r²SCAN gives LaCuZn (space group P-6m2) a formation enthalpy of -0.28 eV/atom.
r²SCAN gives WFeAl (space group I4mm) a formation enthalpy of -0.05 eV/atom.
r²SCAN predicts that YCo4Ga (space group P6/mmm) has a formation enthalpy of -0.23 eV/atom.
r²SCAN predicts that Pd3PtAg4 (space group Immm) has a formation enthalpy of -0.03 eV/atom.
r2SCAN+U predicts that Rb2KVF6 (space group P-1) has a formation enthalpy of -3.17 eV/atom.
r2SCAN+rVV10 gives TlLaI (space group R-3m) a formation enthalpy of -1.12 eV/atom.
r2SCAN+rVV10 gives C16H16BeN2O3 (space group P-1) a formation enthalpy of -0.28 eV/atom.
r²SCAN predicts that GdTi6Sn4 (space group R-3m) has a formation enthalpy of -0.49 eV/atom.